Ba3Ga2Al3 (P63/mmc)
functional: r²SCAN
formation energy per atom: -0.43 eV per atom

ScFe2B2 (I4/mmm)
functional: r²SCAN
V_zz(Sc): -2.50 ×10²¹ V/m²
η_Q(Sc): 0.00
absolute value of eQV_zz/h at the scandium nucleus: 13.3 MHz
highest pure quadrupole resonance frequency of scandium: 2.84 MHz
V_zz(Fe): -0.73 ×10²¹ V/m²
η_Q(Fe): 0.00

Fe3Co4Si (I4/mmm)
functional: r²SCAN
on-site magnetic moment m_Co: 1.76 μB

SrPdAl (Pnma)
functional: r²SCAN
absolute value of eQV_zz/h at the palladium nucleus: 124 MHz
highest pure quadrupole resonance frequency of palladium: 35.9 MHz
V_zz(Al): -1.24 ×10²¹ V/m²
η_Q(Al): 0.66
absolute value of eQV_zz/h at the aluminum nucleus: 4.39 MHz
highest pure quadrupole resonance frequency of aluminum: 1.23 MHz

Ba2AlPaS6 (Fm-3m)
functional: r2SCAN+rVV10
shortest Al–S bond length: 2.38 Å
shortest Pa–S bond length: 2.59 Å
shortest Ba–S bond length: 3.52 Å

Ca3Cu4Sn4 (C2/m)
functional: r²SCAN
mean net atomic charge of Ca from Bader analysis: 1.41 e
mean net atomic charge of Cu from Bader analysis: -0.47 e
mean net atomic charge of Sn from Bader analysis: -0.59 e

FeCo2Ni (P4/mmm)
functional: r²SCAN
V_zz(Ni): -1.04 ×10²¹ V/m²
η_Q(Ni): 0.00
absolute value of eQV_zz/h at the nickel nucleus: 4.07 MHz
highest pure quadrupole resonance frequency of nickel: 2.04 MHz

CaLa2Pd4Ge3 (P-4m2)
functional: r²SCAN
volume-normalized absorption cross section of a small nanosphere in water (400–700 nm): 19 μm²/μm³
volume-normalized absorption cross section of a small nanosphere in water (700–1350 nm): 8.0 μm²/μm³

CuGaF6 (R-3)
functional: r²SCAN
net magnetic moment μ: 0.00 Bohr magnetons per atom

YZrPSe (R3m)
functional: r²SCAN
E_F-referenced center of mass of the occupied Se 4p partial DOS: -4.55 eV

LaZn7Al5 (Imm2)
functional: r²SCAN
partial DOS of La 5d states at E_F per eV and La atom: 0.46
partial DOS of La 4f states at E_F per eV and La atom: 0.22
partial DOS of Zn 3d states at E_F per eV and Zn atom: 0.012
partial DOS of Al 3p states at E_F per eV and Al atom: 0.24

Rb2ThCl8 (C2/m)
functional: r2SCAN+rVV10
centre of gravity of the occupied Cl 3p states with respect to the top of the valence band: -1.45 eV

CaCrRuP2 (I-4m2)
functional: r²SCAN
reflectance at 450 nm: 41 %
reflectance at 550 nm: 42 %
reflectance at 633 nm: 47 %
reflectance at 650 nm: 47 %

Ta4Ru5Sn (P4/mmm)
functional: r²SCAN
remark: elastically unstable
mass density: 14.1 g/cm³

BiFeIO6 (P-31c)
functional: r²SCAN
valence-band hole effective mass within the ab plane: 4.8 m₀
hole effective mass along the c axis: 14 m₀

Tl3CeBi2Se6 (C2/m)
functional: r2SCAN+rVV10 shifted to the HSE06 gap
refractive index along the b axis at 589 nm: 3.44
refractive index (589 nm, nearly ⊥ bc plane): 3.45
refractive index at 589 nm at 4° to the c axis: 3.50

BaAg3Au2 (P6/mmm)
functional: r²SCAN
partial DOS of Ba 5d states at E_F per eV and Ba atom: 1.01
partial DOS of Ag 4d states at E_F per eV and Ag atom: 0.081
partial DOS of Au 5d states at E_F per eV and Au atom: 0.062

Zr5Re24 (I-43m)
functional: r²SCAN
real part of the dielectric function at 633 nm: 10
optical dielectric constant (imaginary part, 633 nm): 41

cubic rubidium germanium triiodide
functional: r2SCAN+rVV10
mean Bader basin volume V_Bader of Rb: 33.4 Å³
mean Bader basin volume V_Bader of Ge: 18.3 Å³
mean Bader basin volume V_Bader of I: 49.4 Å³

Ba4MgRe2O12 (R3m)
functional: r²SCAN
valence-band hole effective mass within the ab plane: 3.9 m₀
hole effective mass along the c axis: 27 m₀

PbSnI4 (C2/m)
functional: r2SCAN shifted to the HSE06 gap+SOC
refractive index in the long-wavelength limit: 2.62
high-frequency dielectric constant: 6.87
refractive index at 589 nm: 3.04
long-wavelength refractive-index anisotropy: 0.094
refractive-index anisotropy at 589 nm: 0.271
direct optical absorption onset E_onset at 1 μm⁻¹: 2.10 eV

Ca2Ni4Sb3As (P-4m2)
functional: r²SCAN
formation energy per atom: -0.57 eV per atom

Na5Am3O8 (R-3m)
functional: r²SCAN
calculated band gap with SOC: 0.00 eV

Ba2CuOsO6 (I4/mmm)
functional: r2SCAN+U
O 2p PDOS per atom integrated over occupied states: 5.1
E_F-referenced center of mass of the occupied O 2p partial DOS: -3.64 eV